Simulation summary

Calculations on the reaction GeH3CH3(g) → GeH2CH3* + H* (dissociative adsorption; GeH2CH3 goes to the Ge rest atom and H to the Ge adatom) at an adatom and the nearest rest atom (bare Ge and bare Ge) on clean Ge(111)-(2×2) with adatoms (1.66 nm² surface cell) with HSE06-D3(BJ)//r2SCAN+rVV10 (remark: not checked against measurements) yield an adsorption energy before reaction (negative if bound) of -0.44 eV and a reaction energy (from the separated reactants to the product) of -1.33 eV.